DFT results

compound  symmetry  theory  result
orthorhombic ZnZrMg$_{2}$  #47  r2SCAN  interband ε2 (0.5 eV) 51; interband ε2 (0.75 eV) 36; interband ε2 (1 eV) 28; interband ε2 (1.25 eV) 19; interband ε2 (1.5 eV) 17; interband ε2 (2 eV) 12
hexagonal PtGe  #194  r2SCAN  interband ε2 (0.5 eV) 15; interband ε2 (0.75 eV) 17; interband ε2 (1 eV) 15; interband ε2 (1.25 eV) 15; interband ε2 (1.5 eV) 19; interband ε2 (2 eV) 15
orthorhombic Ni$_{2}$LaCaGe$_{4}$  #38  r2SCAN  interband ε2 (3 eV) 12; interband ε2 (5 eV) 8.9
tetragonal Mo$_{4}$Zr  #87  r2SCAN  interband ε2 (0.5 eV) 95; interband ε2 (0.75 eV) 54; interband ε2 (1 eV) 42; interband ε2 (1.25 eV) 38; interband ε2 (1.5 eV) 36; interband ε2 (2 eV) 27
orthorhombic Co$_{5}$Ta  #65  r2SCAN  interband ε2 (3 eV) 28; interband ε2 (5 eV) 8.2
monoclinic In$_{2}$Au$_{5}$Cu$_{5}$  #12  r2SCAN  interband ε2 (3 eV) 8.9; interband ε2 (5 eV) 5.0
orthorhombic Zn$_{2}$CuHf  #63  r2SCAN  interband ε2 (3 eV) 12; interband ε2 (5 eV) 8.4
ScRhPdZn  F-43m  r2SCAN  interband ε2 (3 eV) 9.6; interband ε2 (5 eV) 12
tetragonal ZnPd$_{3}$Ba$_{2}$Sb$_{4}$  #115  r²SCAN+rVV10  interband ε2 (0.5 eV) 68; interband ε2 (0.75 eV) 33; interband ε2 (1 eV) 22; interband ε2 (1.25 eV) 16; interband ε2 (1.5 eV) 10; interband ε2 (2 eV) 7.7
rhombohedral Cu$_{2}$Ir$_{7}$Y$_{2}$La  #166  r2SCAN  interband ε2 (3 eV) 16; interband ε2 (5 eV) 7.3
orthorhombic Sc$_{4}$SrS$_{6}$  #63  r2SCAN  interband ε2 (0.5 eV) 8.4; interband ε2 (0.75 eV) 7.7; interband ε2 (1 eV) 10; interband ε2 (1.25 eV) 5.8; interband ε2 (1.5 eV) 2.4; interband ε2 (2 eV) 1.3
tetragonal RuTiHf$_{2}$  #123  r2SCAN  interband ε2 (0.5 eV) 34; interband ε2 (0.75 eV) 29; interband ε2 (1 eV) 42; interband ε2 (1.25 eV) 31; interband ε2 (1.5 eV) 21; interband ε2 (2 eV) 20
Ca4Au3Bi  I4/mmm  r2SCAN  interband ε2 (3 eV) 5.1; interband ε2 (5 eV) 5.5
hexagonal TiPr$_{3}$Sb$_{5}$  #193  r²SCAN+rVV10  interband ε2 (3 eV) 16; interband ε2 (5 eV) 11
Zr4InC2Se  P-6m2  r2SCAN  interband ε2 (3 eV) 9.8; interband ε2 (5 eV) 10
ScZrAg6  Pmm2  r2SCAN  interband ε2 (3 eV) 8.4; interband ε2 (5 eV) 6.8